Computed values

| compound | space group | functional | mean atomic volume [A^3/atom] |
|---|---|---|---|
| γ-LiFeO2 | I41/amd | r2SCAN+U | 9 |